Calculated properties

When substitutional C on the O site in amorphous GeO<sub>2</sub> is calculated with DFT-HSE06 (remark: this method missed its lab check; a learned potential made the glass; only 2 of 6 sites gave a value), the standard deviation of the vertical +2 → +1 trap level above the valence band edge, taken over sites is 0.16 eV and the standard deviation of the vertical 0 → +1 trap level above the valence band edge, taken over sites is 1.20 eV.